First-principles data

Crystal & System & Method & Remark & E_ads of the molecule (negative = bound) [eV] \\
\hline
amorphous HfO2 surface with an OH density of 6.7 nm⁻² & trichloro(cyclopentadienyl)hafnium adsorbed on a full inhibitor layer of acetylacetone (enol) (bound by Hacac + OH* → C5H7O2* + H2O; 3.3 per nm²), 1.19 nm² cell & rev-vdW-DF2//r2SCAN+rVV10 & not checked against measurements; one patch of a glass that a learned potential made & -0.51 \\
Ru(0001) slab carrying a complete H adlayer in the fcc hollows & methoxo(methyl)bis(methylcyclopentadienyl)hafnium adsorbed, 1.01 nm² cell & RPBE//r2SCAN+rVV10 & not checked against measurements; crowded by its periodic images & 0.52 \\
clean (111) surface of copper & tricarbonyl(trimethylenemethane)ruthenium adsorbed on a full inhibitor layer of butyltrihydroxysilane (bound by Si(nBu)(OH)3 → SiC4H11O3* + ½ H2; 5.4 per nm²), 1.48 nm² cell & optB88-vdW//r2SCAN+rVV10 & not checked against measurements; the reference layer relaxed to a lower form & -0.42 \\
bare W(110) & tricarbonyl(cycloheptatriene)molybdenum adsorbed on a full inhibitor layer of butanethiol (bound by BuSH → C4H9S* + ½ H2; 6.1 per nm²), less one molecule per cell,, 1.48 nm² cell & r2SCAN+rVV10 & not checked against measurements; it binds more strongly between the inhibitors; the reference layer relaxed to a lower form & -0.74 \\
amorphous Al2O3 with 7.2 OH per nm², carrying the product of O-H* + MoOF4 → O-MoOF3* + HF & H2 adsorbed, 1.11 nm² cell & rev-vdW-DF2//r2SCAN+rVV10 & not checked against measurements; one patch of a glass that a learned potential made; the slab has a lower form & -0.08 \\
bare WC(0001), ending in W & HfCl4 adsorbed on a full inhibitor layer of aniline (bound by aniline → C6H6N* + ½ H2; 3.4 per nm²), 0.88 nm² cell & optB88-vdW//r2SCAN+rVV10 & not checked against measurements; the layer has a lower form & -1.00 \\
bare TiN(100) & bis(ethylcyclopentadienyl)ruthenium adsorbed on a full inhibitor layer of acetone (bound by acetone → C3H5O* + ½ H2; 3.4 per nm²), less one molecule per cell,, 1.78 nm² cell & optB88-vdW//r2SCAN+rVV10 & not checked against measurements & -1.32 \\
methylated amorphous SiO2 as a model for SiOCH, with 2.8 Si–CH3 nm⁻² and 1.4 OH nm⁻² & bis(1-dimethylamino-2-propoxo)nickel adsorbed on a full inhibitor layer of (dimethylamino)trimethylsilane (bound by SiMe3(NMe2) + H* → SiC3H9* + C2H7N; 0.7 per nm²), 1.45 nm² cell & optB88-vdW//r2SCAN+rVV10 & not checked against measurements; one patch of a glass that a learned potential made; the slab may have a lower form & -1.20 \\
amorphous WO3 with 4.1 OH per nm² (a model of tungsten's native oxide), carrying the product of O-H* + Mo(MeCp)(CO)2(NO) → O-Mo(CO)2(NO)* + MeCpH & H2 adsorbed, 1.46 nm² cell & r2SCAN+rVV10 & not checked against measurements; includes a rearrangement of the surface; one patch of a glass that a learned potential made; the precursor's own reaction is doubtful & -0.30 \\
clean (110) surface of molybdenum & Mo(CO)6 adsorbed on a full inhibitor layer of N,N-dimethylaniline (bound by PhNMe2 → C8H10N* + ½ H2; 2.0 per nm²), less one molecule per cell,, 1.54 nm² cell & optB88-vdW//r2SCAN+rVV10 & not checked against measurements; the adsorbed molecule has taken so much charge that it has all but reacted & -4.80 \\
amorphous Si3N4 with 4.3 F and 4.3 NH per nm² & tetrakis(ethylmethylamido)hafnium adsorbed, 1.16 nm² cell & optB88-vdW//r2SCAN+rVV10 & not checked against measurements; crowded by its periodic images; one patch of a glass that a learned potential made; the slab has a lower form & -1.53 \\